First-principles data

amorphous HfO2 with 6.7 OH per nm², reaction O-[C2H6ClSi]* + HfCl4 → O-HfCl3* + [C2H6ClSi]Cl at a full inhibitor layer of dichlorodimethylsilane (bound by SiMe2Cl2 + H* → SiC2H6Cl* + HCl; 3.3 per nm²), less one molecule per cell,, 1.19 nm² cell by ωB97M-V//r²SCAN+rVV10 (remark: not checked against measurements; one patch of a glass that a learned potential made; other bonds change too) => final-state energy with products adsorbed, relative to reactants at infinite separation -0.26 eV, reaction energy including product desorption, relative to the separated reactants -0.40 eV